formula, symmetry, method, remark, formation energy [eV per atom]
MoSeTe, Pm, PBE+D3(BJ), -, -0.38
Ga3BP3Sb, P3m1, GGA-PBEsol, -, -0.01
indium aluminum nitride (InAl2N3), "Cm, #8", GGA-PBEsol, doubtful: it includes the strain energy of another functional's geometry, -0.90
indium aluminum oxide (InAl3O6), "R-3, #148", PBEsol+D3(BJ), doubtful: it includes the strain energy of another functional's geometry, -2.70
Y-Zr-Ni-Al compound YZr2Ni3Al3, "Cm, #8", PET-OMat-S (machine-learned potential), -, -0.63
V3O4, Fd-3m, AM05, doubtful: it includes the strain energy of another functional's geometry, -2.09
ScSb3Se4Te2, R3m, PET-OMAD-S+D3(BJ) (machine-learned potential), -, -0.55
titanium telluride (Ti2Te3), "P-31c, #163", r²SCAN, doubtful: it includes the strain energy of another functional's geometry, -0.83
Ga2PSb, P4/mmm, GGA-PBEsol, -, 0.10
lead zirconium hafnium oxide (Pb2ZrHfO6), "Pmm2, #25", MACE-MPA-0 (machine-learned potential), -, -2.65
TaSTe, "R3m, #160", r2SCAN+rVV10, doubtful: it includes the strain energy of another functional's geometry, -0.79
Hf2TiC2N, "I4mm, #107", PET-MAD-S 1.6 (machine-learned potential), -, -1.41